Computed values

bare W(110) versus amorphous SiO2 with 4.1 OH per nm², initial uptake of tricarbonyl(trimethylenemethane)ruthenium after the inhibitor 3-hexyne (100 Pa; a full layer wherever it stays), precursor at 10 Pa by transition-state theory on optB88-vdW//r2SCAN+rVV10 (no better than guessing on published processes) (remark: r2SCAN+rVV10 missed its lab check on sticking probabilities; first steps on ideal surfaces, not a film's selectivity; one patch of a glass that a learned potential made; the limits are for a further step that takes 1 s or no time; the reference surface relaxed to a lower form; the slab has a lower form; this approach missed its lab check on selectivity; uptake on W(110) is rough) → lower limit of log_10[R_uptake(W(110))/R_uptake(SiO2)] at 250 °C -22.4, lower limit of log_10[R_uptake(W(110))/R_uptake(SiO2)] at 350 °C -19.1, upper limit of the common logarithm of the uptake rate on W(110) divided by that on SiO2, 250 °C -20.2, upper limit of the common logarithm of the uptake rate on W(110) divided by that on SiO2, 350 °C -15.1